First-principles data

gas-phase dissociative ionization e⁻ + MoCl3(OiPr) → MoCl2(OiPr) + Cl⁺ + 2 e⁻
functional: r2SCAN-D4//ωB97X-D3(BJ)
remark: not checked against measurements
thermochemical threshold at 0 K: 16.66 eV

gas-phase dissociative ionization e⁻ + In(Me-amd) → In⁺ + Me-amd + 2 e⁻, Me-amd: N,N'-dimethylacetamidinato
functional: r2SCAN-D4//ωB97X-D3(BJ)
remark: not checked against measurements
thermochemical threshold at 0 K: 9.03 eV

*SiCl2(CH3)2 → *SiCl(CH3)2 + *Cl over Ru(0001)
functional: rev-vdW-DF2
d(Si–Cl) at the transition state for the bond being cleaved: 2.40 Å
imaginary frequency of the transition state (magnitude, rigid slab): 127 cm⁻¹
transition-state net Bader charge of the adsorbate: -0.09 e
E_ZPE(TS) − E_ZPE(IS): -0.03 eV

bare Mo(110) versus amorphous SiO2 with 4.1 Si-CH3 per nm², initial uptake of Mo(CO)6 with no inhibitor, gas-phase precursor at a pressure of 10 Pa
functional: transition-state theory on r2SCAN+rVV10 (no better than guessing on published processes)
remark: this method missed its lab check on sticking probabilities; first steps on ideal surfaces, not a film's selectivity; one patch of a glass that a learned potential made; the slab may have a lower form; this approach missed its lab check on selectivity; uptake on Mo(110) may be too high
log10 of the uptake rate on Mo(110) over that on methylated SiO2 (150 °C): 13.8
log10 of the uptake rate on Mo(110) over that on methylated SiO2 (250 °C): 11.8
log10 of the uptake rate on Mo(110) over that on methylated SiO2 (350 °C): 10.4